rhombohedral TiPbBa2O6 [#166] by r2SCAN => density 7.34 g/cm³, energy above competing phases 20 meV/atom, cohesive energy 5.50 eV/atom
GeSi4C5 [I-4], ion: Cu, by: interstitial, directions: 1 by a learned potential (on structures that it relaxed and DFT didn't) => migration barrier for interstitial Cu along the easiest path, by a learned potential 1.76 eV
orthorhombic SbC2N2F5 (011) [#63] by r²SCAN+rVV10 => surface energy 0.16 J/m²
Ca3Mg8RuRh3 [I4/mmm], (112) surface by r2SCAN => surface energy 1.00 J/m²